| formula | space group | system | method | electron work function [eV] |
|---|---|---|---|---|
| orthorhombic Bi1 Ca1 Cu1 | Pnma | (010) face, d_slab = 9.2 Å | PBEsol+D3(BJ) | 3.19 |